DFT results

amorphous HfO2 with 6.7 OH per nm², methoxo(methyl)bis(methylcyclopentadienyl)hafnium adsorbed on a full inhibitor layer of (dimethylamino)trimethylsilane (bound by SiMe3(NMe2) + H* → SiC3H9* + C2H7N; 2.5 per nm²), 1.19 nm² cell | r2SCAN+rVV10 (remark: one patch of a glass that a learned potential made) | shortest distance from the molecule's H to an inhibitor's H 2.19 Å | height of the precursor's Hf above the undisturbed layer's top heavy atom 0.7 Å | net Bader charge of the adsorbed molecule 0.01 e
gaseous GaMe(OH)2⁻, doublet, anion of: dihydroxo(methyl)gallium | ωB97X-D3(BJ) | Hirshfeld charge on the Ga atom 0.10 e | Hirshfeld charge on the methyl ligand -0.31 e | least positive Hirshfeld charge on one hydroxo ligand -0.41 e | most positive Hirshfeld charge on one hydroxo ligand -0.39 e | Hirshfeld spin population on the Ga atom 0.71 | Hirshfeld spin population on the methyl ligand 0.13
gaseous SiH2(OMe)2, name: dimethoxysilane | ωB97M-V without VV10//ωB97X-D3(BJ) (remark: not checked against measurements) | mean static electronic polarizability 8.86 Å³
anatase TiO2 with 2 Er for Ti and 1 O vacancy in 12 formula units, lowest arrangement found, stress-free, space group P1, the ideal anatase cell's axes a ≤ b | r2SCAN+rVV10 (remark: not checked against measurements) | lattice constant a 3.787 Å | lattice constant b 3.858 Å | lattice constant c 9.996 Å | volume per formula unit 36.51 Å³ | largest deviation of a cell angle from 90° 0.3 degrees